Computed values

CuInGeSe4 [I-4], In on Ge's site, in the growth that favours it most
functional: r²SCAN+rVV10 with HSE06 band edges
formation energy with Fermi level in mid gap: 0.19 eV